DFT results

We ran r2SCAN on FeMnNi₁₀ (C2/m, #12) and found that its average of the 12 shortest interatomic distances from the Fe site is 2.484 angstrom.
We ran r2SCAN on NiFe5 (P2/m) and found that its average of the 12 shortest interatomic distances from the Fe site is 2.562 angstrom.